Simulation summary

According to PBEsol+DMFT, a (001)-oriented monoclinic potassium manganese chloride surface (space group No. 11) (8.0 Å thick film) (remark: not the ground state) has a calculated bandgap of 5.28 eV. According to DFT-HSE06, Y2Pd6B (space group R-3m) has a calculated bandgap of 0.00 eV. According to DFT-r2SCAN, MgZn3Se3Te (space group R3m) has a calculated bandgap of 1.24 eV. At the WC level, Cd2Pb2PAs3 (space group C2) shows a calculated bandgap of 0.00 eV. At the DFT-PBEsol level, orthorhombic Mg2SSe (space group No. 59) shows a calculated bandgap of 1.91 eV. At the PBEsol+DMFT level, a freestanding sheet of monoclinic HfTaV2S8 (space group No. 10) (1L) shows a calculated bandgap of 0.00 eV. At the HISS+SOC level, the (100) surface of Rb2NiSb2 (space group Cmcm) (7.3 Å film) shows a calculated bandgap of 1.55 eV. According to DFT-r2SCAN, monoclinic Au8Ga3Sn2 (space group No. 12) has a calculated bandgap of 0.00 eV. At the DFT-HSE06 level, a (100)-oriented orthorhombic KPbF2Br surface (space group No. 63) (11.9 Å thick film) shows a calculated bandgap of 5.02 eV. According to mBEEF, Ru3Pt2Ag (space group Cm) has a calculated bandgap of 0.00 eV. At the DFT-HSE06 level, rhombohedral BiLaO3 (space group No. 161) shows a calculated bandgap of 4.46 eV. According to DFT (LDA), a freestanding sheet of trigonal SbSe2 (space group No. 164) (5 layers thick) has a calculated bandgap of 0.00 eV.